DFT results

Calculations on K3Ni2Cl7 [I4/mmm] with r2SCAN+U yield an electron mass m* in the basal (ab) plane of 1.4 m₀.
Calculations on CdTl2Br2Cl2 [Ama2, no. 40] with r2SCAN+rVV10 yield an electron effective mass along [001] of 0.79 m₀, an effective electron mass in the b direction of 0.91 m₀ and a me* along a of 2.9 m₀.
With r2SCAN+U, we obtain for Na2PbNiF6 (sodium lead nickel fluoride) [C2/m, no. 12] an electron effective mass at 12° from the normal to the bc plane of 2.1 m₀, an effective electron mass in the b direction of 3.0 m₀ and an effective electron mass at 12° to the c direction of 9.5 m₀.
Calculations on C7H5MgNO5 [P21/c, no. 14] with r2SCAN+rVV10 yield a me* along a of 5.2 m₀, an effective electron mass in the b direction of 8.3 m₀ and an out-of-plane (⊥ ab) electron effective mass m* of 12 m₀.
Calculations on C6H4BaN2O5 [P-1, no. 2] with r2SCAN+rVV10 yield an electron effective mass at 4° from the a axis of 3.2 m₀ and an effective electron mass at 12° to the [111] direction of 11 m₀.
With r2SCAN+U, we obtain for Ba4Mn2O7 (barium manganese oxide) [Cmce, no. 64] an effective electron mass in the b direction of 2.5 m₀, a me* along a of 3.2 m₀ and an electron effective mass along [001] of 9.7 m₀.
Calculations on TlFeScCl6 (thallium iron scandium chloride) [C2, no. 5] with r2SCAN+U+rVV10 yield an effective electron mass at 2° to the [101] direction of 4.2 m₀, an effective electron mass in the b direction of 22 m₀ and a [10−1]-direction electron mass of 29 m₀.
With DFT (r2SCAN), we obtain for CsLi4NbO5 [P-1] an electron effective mass at 13° from the normal to the ac plane of 1.4 m₀, an electron effective mass at 4° from the a axis of 2.5 m₀ and a me* (2° from c*) of 25 m₀.
Calculations on Hf3O3N2 [Cmc21, no. 36] with DFT (r2SCAN) yield a me* along a of 0.80 m₀, an effective electron mass in the b direction of 2.5 m₀ and an electron effective mass along [001] of 4.0 m₀.
With r2SCAN+rVV10, we obtain for C12H19O4P [P21] an electron effective mass at 3° from the a axis of 4.8 m₀, an effective electron mass in the b direction of 6.0 m₀ and a me* (3° from c*) of 20 m₀.
With DFT (r2SCAN), we obtain for K2CaSi2O5(CO3) [P6322] an electron mass m* in the basal (ab) plane of 0.53 m₀ and an electron effective mass along [001] of 0.68 m₀.
Calculations on bismuth metaphosphate [P21/c, no. 14] with DFT (r2SCAN) yield a me* along a of 0.95 m₀, an effective electron mass in the b direction of 4.1 m₀ and an out-of-plane (⊥ ab) electron effective mass m* of 9.5 m₀.
Calculations on Na2Ag2ThTe4 (sodium silver thorium telluride) [C2/m, no. 12] with r2SCAN+rVV10 yield an effective electron mass at 4° to the c direction of 0.36 m₀, an effective electron mass in the b direction of 0.43 m₀ and an electron effective mass at 4° from the normal to the bc plane of 2.3 m₀.
With DFT (r2SCAN), we obtain for Pb2(IO3)(PO4) [P21/c] an effective electron mass in the b direction of 1.0 m₀, an electron effective mass at 4° from the a axis of 1.1 m₀ and a me* (4° from c*) of 12 m₀.
Calculations on Tl5CmS4 [C2/m, no. 12] with r2SCAN+rVV10 yield an effective electron mass in the b direction of 0.28 m₀, a me* (16° from c*) of 0.30 m₀ and an electron effective mass at 16° from the a axis of 2.0 m₀.
With DFT (r2SCAN), we obtain for Cm(OH)3 [P63/m] an electron mass m* in the basal (ab) plane of 0.52 m₀ and an electron effective mass along [001] of 0.46 m₀.
With r2SCAN+rVV10, we obtain for Tl5InCl6 [C2/m] a me* (9° from c*) of 0.35 m₀ and a me* perpendicular to that axis of 0.34 m₀.
Calculations on ZnScInO4 (zinc scandium indium oxide) [Imma, no. 74] with DFT (r2SCAN) yield an electron effective mass along [001] of 0.31 m₀, a me* along a of 0.31 m₀ and an effective electron mass in the b direction of 0.32 m₀.
With DFT (r2SCAN), we obtain for Tl2Cu3PdF12 (thallium copper palladium fluoride) [C2, no. 5] an effective electron mass in the b direction of 3.5 m₀, an electron effective mass at 9° from the normal to the bc plane of 4.3 m₀ and an effective electron mass at 9° to the c direction of 26 m₀.
With r2SCAN+rVV10, we obtain for RbNaLiSb (rubidium sodium lithium antimonide) [R3m, no. 160] an electron mass m* in the basal (ab) plane of 0.20 m₀ and an electron effective mass along [001] of 0.17 m₀.
With r2SCAN+U, we obtain for MnSbPoO6 [Cc, no. 9] an effective electron mass at 16° to the [101] direction of 0.97 m₀, an effective electron mass in the b direction of 2.7 m₀ and an effective electron mass at 17° to the [10−1] direction of 7.4 m₀.
Calculations on ErAgW2O8 [C2/m] with DFT (r2SCAN) yield an electron effective mass at 3° from the normal to the bc plane of 1.8 m₀, an effective electron mass at 3° to the c direction of 3.2 m₀ and an effective electron mass in the b direction of 4.2 m₀.
With DFT (r2SCAN), we obtain for GaCu2TbSr2O7 [Ima2, no. 46] an electron effective mass along [001] of 0.69 m₀, an effective electron mass in the b direction of 0.70 m₀ and a me* along a of 43 m₀.
With r2SCAN+rVV10, we obtain for ZnInAlSe4 (zinc indium aluminum selenide) [I-4, no. 82] an electron mass m* in the basal (ab) plane of 0.18 m₀ and an electron effective mass along [001] of 0.25 m₀.
With r2SCAN+rVV10, we obtain for C18H12Cl2N2O4 [P-1] an electron effective mass at 3° from the a axis of 3.2 m₀ and an effective electron mass at 6° to the [011] direction of 12 m₀.
Calculations on NpTeO6 [R-3, no. 148] with DFT (r2SCAN) yield an electron mass m* in the basal (ab) plane of 2.1 m₀ and an electron effective mass along [001] of 1.1 m₀.
Calculations on TlPuVO6 [C2] with DFT (r2SCAN) yield an electron effective mass at 2° from the a axis of 12 m₀ and an effective electron mass in the b direction of 17 m₀.
Calculations on C15H9ClN4O [P-1, no. 2] with r2SCAN+rVV10 yield a me* (18° from c*) of 6.0 m₀.
Calculations on C32H32N2O3 [C2] with r2SCAN+rVV10 yield an effective electron mass in the b direction of 12 m₀ and an electron effective mass at 3° from the a axis of 20 m₀.
Calculations on YWN3 (yttrium tungsten nitride) [Cmcm, no. 63] with DFT (r2SCAN) yield a me* along a of 0.40 m₀ and an electron effective mass along [001] of 0.65 m₀.
With r2SCAN+rVV10, we obtain for C12H38B4N2O6 [P-1] an effective electron mass at 3° to the [10−1] direction of 1.4 m₀, an effective electron mass at 6° to the [111] direction of 1.6 m₀ and an electron effective mass at 18° from the b axis of 3.3 m₀.
Calculations on MoK2As2O9 [P21/c, no. 14] with DFT (r2SCAN) yield a me* (2° from c*) of 1.4 m₀ and an electron effective mass at 2° from the a axis of 11 m₀.